{"compound": "Si(100)-(2×1) with H-saturated dimers (1 H on each dimer Si)", "system": "one impact of a neutral 25 eV Ar atom, incident along the normal, on a line that passes 1.92 Å from Si 1.2 Å below the top and 0.14 Å from Si 2.5 Å below the top, slab at 0 K, depths below the host's highest atom, negative above it", "method": "r2SCAN molecular dynamics", "remark": "one trajectory, not a mean", "kinetic energy of the target slab 1.2 fs into the simulation [eV]": 0.00, "kinetic energy of the target slab 7.1 fs into the simulation [eV]": 0.00, "kinetic energy of the target slab 13 fs into the simulation [eV]": 0.01, "kinetic energy of the target slab 19 fs into the simulation [eV]": 0.01, "kinetic energy of the target slab 25.1 fs into the simulation [eV]": 0.06, "kinetic energy of the target slab 31.7 fs into the simulation [eV]": 0.59}
{"compound": "bare Pt(111)", "system": "one impact of a neutral 4 eV Xe atom, incident at 45° from the normal, on a line that passes 1.34 Å from Pt at the top and 1.03 Å from Pt at the top, slab at 0 K, depths below the host's highest atom, negative above it", "method": "r2SCAN molecular dynamics", "remark": "one trajectory, not a mean", "kinetic energy of the target slab 166.1 fs into the simulation [eV]": 0.53, "kinetic energy of the target slab 172.1 fs into the simulation [eV]": 0.65, "kinetic energy of the target slab 250.1 fs into the simulation [eV]": 0.65, "kinetic energy of the target slab 286.1 fs into the simulation [eV]": 0.43, "kinetic energy of the target slab 322.1 fs into the simulation [eV]": 0.56, "kinetic energy of the target slab 394.1 fs into the simulation [eV]": 1.12}